Simulation summary

## amorphous Ga-Zn-O with Ga:Zn = 5:1, O atom (bonded to 3 Ga at 1.84 to 1.98 Å), defect-free, quenched sample 4
LAK on r²SCAN geometries results
remark: such values missed their lab check; a learned potential made the glass
NQCC C_Q for ¹⁷O: 4.97 MHz